First-principles data

r2SCAN run on RuCr [No. 221] finished: ΔEf = 0.17 eV per atom
PBEsol run on Ti6GeTe2 [No. 189] (remark: the magnetic order is undecided) finished: net spin moment = 0.13 μ_B/atom